We ran HSE on a substitutional Zr impurity at the Si site paired with a substitutional S impurity at the O site in low quartz (silica) (overall spin moment 0 μB when the defect charge is +2, 1 μB when it is +1, metastable arrangement when it is +1) (remark: it has rearranged away from the named sites) and found that its mass-weighted displacement ΔQ between charge states +2 and +1 is 12.29 amu^½ Å and its largest single-atom relaxation between charge states +2 and +1 is 1.10 Å.
We ran DD-r2SCAN on a substitutional K impurity at the Ga site in β-gallium oxide (Ga site with O coordination number 6 and average bond distance 2.00 Å, supercell moment 1 μB for charge -1, 0 μB for charge -2) (remark: one charge is never the lowest (negative U)) and found that its mass-weighted displacement ΔQ between charge states -1 and -2 is 2.57 amu^½ Å and its largest single-atom relaxation between charge states -1 and -2 is 0.19 Å.
We ran DD-r2SCAN on interstitial H paired with a substitutional P impurity at the C site in 4H-silicon carbide (quasi-cubic (k) C site, total magnetic moment 1 μB for q = +1 and 0 μB for q = 0, metastable configuration for q = +1) (remark: one charge is never the lowest (negative U)) and found that its mass-weighted displacement ΔQ between charge states +1 and 0 is 0.97 amu^½ Å and its largest single-atom relaxation between charge states +1 and 0 is 0.17 Å.
We ran DD-r2SCAN on a substitutional C impurity at the O site in ZnO (zinc oxide) (overall spin moment 0 μB when the defect charge is +6, 1 μB when it is +5, metastable arrangement when it is +6) (remark: one charge is never the lowest (negative U); an unsure charge correction) and found that its mass-weighted displacement ΔQ between charge states +6 and +5 is 10.28 amu^½ Å and its largest single-atom relaxation between charge states +6 and +5 is 0.86 Å.
We ran r²SCAN on a substitutional Ti impurity at the Si site paired with a substitutional C impurity at the Si site in beta-silicon nitride (overall spin moment 1 μB when the defect charge is -1, 0 μB when it is -2, metastable arrangement when it is -1) (remark: the spin is unsure) and found that its mass-weighted displacement ΔQ between charge states -1 and -2 is 2.01 amu^½ Å and its largest single-atom relaxation between charge states -1 and -2 is 0.34 Å.
We ran HISS on interstitial Fe paired with a substitutional In dopant in Si (silicon) (net magnetization 4 μB (q = +1), 3 μB (q = 0)) and found that its mass-weighted displacement ΔQ between charge states +1 and 0 is 1.26 amu^½ Å and its largest single-atom relaxation between charge states +1 and 0 is 0.07 Å.
We ran r²SCAN on interstitial H paired with a substitutional S impurity at the O site in monoclinic hafnium oxide (O site with Hf coordination number 3 and average bond distance 2.08 Å, supercell moment 1 μB for charge +2, 0 μB for charge +1) (remark: it has rearranged away from the named sites; one charge is never the lowest (negative U)) and found that its mass-weighted displacement ΔQ between charge states +2 and +1 is 2.72 amu^½ Å and its largest single-atom relaxation between charge states +2 and +1 is 0.25 Å.
We ran DD-r2SCAN on Be on Ga's site next to Mg on Ga's site in wurtzite GaN in P63mc (net spin 0 μB at charge 0 and 1 μB at charge -1) (remark: one charge is never the lowest (negative U); the spin is unsure) and found that its mass-weighted displacement ΔQ between charge states 0 and -1 is 5.34 amu^½ Å and its largest single-atom relaxation between charge states 0 and -1 is 0.77 Å.
When a N vacancy defect paired with a substitutional Ca impurity at the Al site in AlN (aluminum nitride) (net magnetization 0 μB (q = +2), 1 μB (q = +1)) is calculated with r²SCAN, the mass-weighted displacement ΔQ between charge states +2 and +1 is 2.62 amu^½ Å and the largest single-atom relaxation between charge states +2 and +1 is 0.30 Å.
We ran DD-r2SCAN on the vacancy paired with a substitutional N dopant in diamond (carbon) (net magnetization 2 μB (q = -1), 1 μB (q = -2)) and found that its mass-weighted displacement ΔQ between charge states -1 and -2 is 0.36 amu^½ Å and its largest single-atom relaxation between charge states -1 and -2 is 0.04 Å.
We ran HISS on Co on Si's site in Si2N2O in Cmc21 (net spin 4 μB at charge -1 and 3 μB at charge -2) and found that its mass-weighted displacement ΔQ between charge states -1 and -2 is 1.29 amu^½ Å and its largest single-atom relaxation between charge states -1 and -2 is 0.17 Å.
We ran r²SCAN on a substitutional Na impurity at the Al site in sapphire (alumina) (net magnetization 1 μB (q = -1), 0 μB (q = -2)) (remark: less sure for a partly filled level) and found that its mass-weighted displacement ΔQ between charge states -1 and -2 is 0.61 amu^½ Å and its largest single-atom relaxation between charge states -1 and -2 is 0.04 Å.
We ran HISS on a substitutional C impurity at the O site in HfZrO4 (HZO) in Pc, #7 (O site, 1 Hf + 2 Zr neighbours at a mean 2.11 Å, net moment 0 μB at charge 0 and 1 μB at charge -1, metastable form at charge -1) (remark: one charge is never the lowest (negative U)) and found that its mass-weighted displacement ΔQ between charge states 0 and -1 is 5.53 amu^½ Å and its largest single-atom relaxation between charge states 0 and -1 is 0.68 Å.
We ran HISS on Au on Zr's site in monoclinic ZrO2 in P21/c (net spin 0 μB at charge +1 and 1 μB at charge 0) (remark: one charge is never the lowest (negative U)) and found that its mass-weighted displacement ΔQ between charge states +1 and 0 is 4.24 amu^½ Å and its largest single-atom relaxation between charge states +1 and 0 is 0.72 Å.